DFT results

Ti₆Ni₇ (space group R3̄m, #166) by PET-OMat-S (machine-learned potential) (remark: without LO-TO splitting) => ω_max(Γ) 364 cm^-1
ZrTiPd (space group P4/nmm, #129) by PET-OMAD-S (machine-learned potential) (remark: doubtful: it relaxed to a cell whose proportions differ from the given one's by over 8%; without LO-TO splitting) => ω_max(Γ) 294 cm^-1